Calculated properties

At the r2SCAN level, ScHf5Co6 in Immm shows a m(Sc) of -0.23 μ_B.

According to r2SCAN, MgNi<sub>3</sub>Si<sub>2</sub> in P6/mmm, #191 has a m(Ni) of 0.08 μ_B.

According to r2SCAN+U, CuRuO<sub>3</sub> in Im-3, #204 has a m(Ru) of 1.11 μ_B and a m(O) of 0.13 μ_B.

At the r2SCAN level, Ba<sub>2</sub>ZnPaO<sub>6</sub> in Fm-3m, #225 shows a m(Zn) of 0.10 μ_B, a m(Pa) of 0.08 μ_B and a m(O) of 0.13 μ_B.

According to r2SCAN, SrFePdAl5 in Imm2 has a m(Fe) of 2.20 μ_B.

At the r2SCAN+U level, CaLa7Mn8O24 in Pm-3m shows a m(Mn) of 3.34 μ_B.

At the r2SCAN+U level, CoPuF<sub>6</sub> in R-3, #148 shows a m(Co) of -2.66 μ_B and a m(Pu) of 3.51 μ_B.

According to r2SCAN+rVV10, C<sub>12</sub>H<sub>12</sub>Cl<sub>2</sub>CuN<sub>8</sub>O<sub>8</sub> in C2/m, #12 has a m(Cu) of 0.67 μ_B.

At the r2SCAN+U level, ZnTi<sub>2</sub>(PO<sub>4</sub>)<sub>3</sub> in R-3c, #167 shows a m(Ti) of 0.38 μ_B.

According to r2SCAN, GdZnAl in P6<sub>3</sub>/mmc, #194 has a m(Gd) of 7.27 μ_B.

According to r2SCAN+U, Bi<sub>6</sub>CoO<sub>8</sub>(SO<sub>4</sub>)<sub>2</sub> in C2, #5 has a m(Co) of 2.51 μ_B.

At the r2SCAN+rVV10 level, C<sub>14</sub>H<sub>12</sub>MnN<sub>6</sub>O<sub>6</sub> in P2<sub>1</sub>/c, #14 shows a m(Mn) of 4.22 μ_B.